First-principles data

When Co (fcc, Fm-3m) is measured, the work function is 5 eV. At the r²SCAN level, a fcc Co(001) slab (3.5 Å film) shows a workfunction of 4.49 eV.

At the PBE level, Cd incorporated on the In sublattice (4-fold site) in AlGaIn2O6 [Cm, no. 8] (1 in 6) shows a total magnetization of the cell of 0.999 μ_B and a largest atomic spin magnetic moment of 0.330 μ_B.

At the PBE level, a neutral Cu-site vacancy (5-fold site) in Cu2SrSb2 [P4/nmm, no. 129] (30-atom cell) shows a density of states within about 0.4 eV of the Fermi energy of 0.331 states/eV per atom.

According to HSE06, Ga4AlInAs6 [P3m1, no. 156] (remark: doubtful: it includes the strain energy of another functional's geometry) has a mixing energy relative to InGa5As6 and InAl5As6 in the P3m1 structure of 0.013 meV atom⁻¹.

At the PBEsol level, an orthorhombic RuZrP(001) slab (10.9 Å film) shows a nearest-neighbor distance averaged over all atoms of 2.467 Å, a slab thickness between the outermost nuclei of 9.696 Å and a minimum distance between any two atoms of 2.320 Å.

At the revTPSS level, Ga incorporated on the Pb sublattice in SnPbSTe [R3m, no. 160] (25% Ga) (remark: doubtful: the moment doesn't fit the electron count, so bands are partly filled on this k-mesh) shows a computed HOMO-LUMO energy gap ΔEHL of 0.000 eV.

According to PBEsol, a CaC2-type LaC2(001) slab (13.1 Å film) has a density of states within about 0.2 eV of the Fermi energy of 0.335 states/eV per atom.

Experiment gives SnS2 (P-3m1) an electron affinity of 4.16 eV (single crystal, 300 K, slight surface contamination, possible band bending, XPS and IPES). According to PBE+D3(BJ), a two-dimensional crystal of 2H-SnS2 (2 layers) has a CBM depth below vacuum of 5.20 eV.